## the reaction Ni(Cp)* → Ni(cyclo[CCHCHCHCH])* + H* on Al/Ni-terminated NiAl(110)
harmonic transition-state theory on rev-vdW-DF2 results
remark: this method missed its lab check on barriers
log10 of the forward rate constant in s⁻¹ at 200 °C: -6.2
log10 of the forward rate constant in s⁻¹ at 300 °C: -2.9
log10 of the forward rate constant in s⁻¹ at 400 °C: -0.6
log10 of the backward rate constant in site⁻¹ s⁻¹ at 300 °C and unit coverages: 5.7

## surface decomposition of CH2N* to CH2* + N* on the Si termination of Mo3Si(110)
harmonic transition-state theory on optB88-vdW//rev-vdW-DF2 results
remark: the same calculation in rev-vdW-DF2 missed its lab check on barriers
log10 of the forward rate constant in s⁻¹ at 200 °C: -1.7
log10 of the forward rate constant in s⁻¹ at 300 °C: 0.9
log10 of the forward rate constant in s⁻¹ at 400 °C: 2.8
log10 of the backward rate constant in site⁻¹ s⁻¹ at 300 °C and unit coverages: 3.1

## single Zr atom on suspended h-BN monolayer with a tetravacancy centred on one N whose 6 edge atoms are substituted by O
r2SCAN+rVV10 results
remark: not checked against measurements; the atom falls into the opening, which then holds it; a hop in from further out wasn't calculated; leaving the opening costs more
energy barrier for passing through the monolayer from the landing site: 0.00 eV

## wurtzite ZnO with Sr on 8.33% of the cation sites, stress-free, one quasi-random Zn44Sr4O48 cell
r²SCAN results
remark: the same calculation in r2SCAN+rVV10 missed its lab check
electronic dielectric constant in the basal plane: 4.22
εzz^∞ (z ∥ c): 4.27

## trisilylamine adsorbed on fluorinated wurtzite ZnO(10-10), with 11.9 F per nm², molecular adsorption, coverage 0.75 nm⁻²
r2SCAN+rVV10 results
remark: the surface is metastable, as it has a lower form; a bond of the surface opens
shortest bond from adsorbate N to surface Zn: 2.09 angstrom
maximum adsorption-induced Si–N bond length change: 0.059 angstrom
maximum adsorption-induced Si–H bond length change: -0.011 angstrom

## cyclo-CH2CH2CH2CH2CH2CH2CHCH adsorbed on Rh(211)
r2SCAN+rVV10//rev-vdW-DF2 results
remark: the same calculation in rev-vdW-DF2 missed its lab check; the slab's lower magnetic state isn't used
surface binding energy of the adsorbate, Eb (negative if bound): -2.44 eV
formation energy w.r.t. CH4(g) + H2(g): 5.29 eV

## wurtzite GaN containing 8.33 at.% lanthanum relative to total cations, (0001) film, εxx = εyy = -2%, single SQS cell (Ga44La4N48)
r2SCAN+rVV10 results
effective coordination number around Ga: 4.0
mean interatomic distance from Ga to its bonded neighbors: 1.938 angstrom
effective coordination number around La: 4.0
mean interatomic distance from La to its bonded neighbors: 2.304 angstrom
effective coordination number around N: 3.8
mean interatomic distance from N to its bonded neighbors: 1.943 angstrom

## Ru [P63/mmc], Cl on Ru's site
LAK + defect scattering theory results
average residual resistivity per at.% over crystal directions, dilute limit: 9.72 μΩ cm per at.%

## gaseous HiPr-amd, name: N,N'-diisopropylacetamidine
binary-encounter-Bethe (BEB) theory on Hartree-Fock orbitals with an ωB97M-V threshold results
remark: not checked against measurements
total electron impact ionisation cross-section at 8 eV: 0.00574 Å²
total electron impact ionisation cross-section at 10 eV: 0.373 Å²
total electron impact ionisation cross-section at 12 eV: 0.908 Å²
total electron impact ionisation cross-section at 15 eV: 2.66 Å²
total electron impact ionisation cross-section at 20 eV: 7.82 Å²
total electron impact ionisation cross-section at 30 eV: 15.9 Å²

## Si(100)-(2×1), with one NH2 and one H on each dimer, and every NH2 on the same side of the row, recoil ejection of SiH from the surface, T = 0 K, supercell area 1.18 nm², outward normal recoil of the whole SiH species, with its Si atom 2.28 Å deeper than the topmost atom and 3 Si–Si bonds to the surface
r2SCAN molecular dynamics results
remark: this method missed its lab check on differences between elements' cohesive energies
threshold recoil energy: 9.43 eV
Eth(recoil)/E_removal(frozen atoms): 1.34

## Ti-doped tetragonal ZrO2 (P42/nmc) with 18.8% of the cation sites substituted, unstressed, disorder represented by a single Zr26Ti6O64 quasirandom cell
HSE06 results
remark: not checked against measurements; the tetragonal cell is distorted, and is tetragonal only on average
minimum pseudocubic lattice parameter: 5.044 angstrom
intermediate pseudocubic lattice constant: 5.054 angstrom
long-axis lattice parameter of the pseudocubic cell: 5.279 angstrom

## amorphous In-Zn oxide (In:Zn = 1:1), In atom (bonded to 6 O at 2.14 to 2.32 Å), defect-free, quenched sample 4
HSE06 on r2SCAN geometries results
remark: such values missed their lab check, which had only other elements; a learned potential made the glass
C_Q (e²qQ/h) of ¹¹⁵In: -104 MHz